Computed values

formula & symmetry & method & result \\
\hline
Ga4SnAs2Se & I-42m & SevenNet-l3i5+D3(BJ) (machine-learned potential) & lowest optical phonon at the zone centre (negative if imaginary) 61.18 cm⁻¹ \\
tetragonal MgRb₂GeTe₄ & No. 121 & LDA & volume 32.7 Å³ per atom \\